* Zr3NiIrCuAl3 in P-6: DFT-r2SCAN plasma frequency 3.01 eV, rms Fermi velocity 4.53 ×10⁵ m/s, resistivity times mean free path 25.9 ×10⁻¹⁶ Ω m², lowest plasma frequency 0.92 eV, highest plasma frequency 5.05 eV, resistivity times mean free path along best axis 9.35 ×10⁻¹⁶ Ω m²
* LiO₂ in Pbca: DFT-r2SCAN largest spin moment within a sphere 0.30 μB, mean spin splitting in the top 1 eV of filled states 0.014 eV, mean spin splitting in the bottom 1 eV of empty states 0.018 eV
* KMnAlH₆ in P6̄m2: r2SCAN shifted to the HSE06 gap refractive index at long wavelengths 2.04, electronic permittivity 4.17, refractive index at 589 nm 2.21, birefringence at long wavelengths 0.343, birefringence at 589 nm 0.549, onset of direct absorption at 1 per μm 2.55 eV
* Fe2OF3 in Imma: r2SCAN+U energy above hull 43 meV/atom, density 4.41 g/cm³
* Mg3HfRh4 in R-3m: DFT-r2SCAN absorption of a small sphere in water (400 to 700 nm) 20 μm²/μm³, absorption of a small sphere in water (700 to 1350 nm) 6.0 μm²/μm³
* Ba₂BeP₂ in Ibam: r2SCAN+rVV10 mean Bader basin volume (Ba) 28.4 Å³, mean Bader basin volume (Be) 2.8 Å³, mean Bader basin volume (P) 36.3 Å³
* Dy₂Mo₃O₁₀(SeO₃)₂·H₂O in P2₁/m: r2SCAN shifted to the HSE06 gap (remark: 4f levels left out) calculated onset above band gap 0.99 eV, onset of direct absorption at 10 per μm 4.21 eV, direct absorption at 589 nm 0.00 per μm, efficiency of an ideal solar cell 0.5 μm thick by direct absorption 1.8 %
* TmNiGe3 in Cmmm: DFT-r2SCAN volume 17.4 Å³ per atom
* EuInGe₂O₇ in C2: DFT-r2SCAN field gradient Vzz (In) -7.15 ×10²¹ V/m², field gradient's asymmetry (In) 0.43, quadrupole coupling size (In) 133 MHz, highest NQR line (In) 21.9 MHz, field gradient Vzz (Ge) 6.34 ×10²¹ V/m², field gradient's asymmetry (Ge) 0.36
* Ba₄Ga₂Te₂S₅ in P4/mbm: r2SCAN+rVV10 mean electron mass 0.94 electron masses
* KAsSeS in Cc: r2SCAN+rVV10 band centre from the valence band top (filled shells, Se 4p) -2.09 eV, electrons per atom (filled shells, S 3p) 4.8, band centre from the valence band top (filled shells, S 3p) -1.62 eV
* Ni₃RuSi₂ in Pmc2₁: DFT-r2SCAN elastic constant (C44) 63.1 GPa, elastic constant (C55) 141 GPa, elastic constant (C66) 82.4 GPa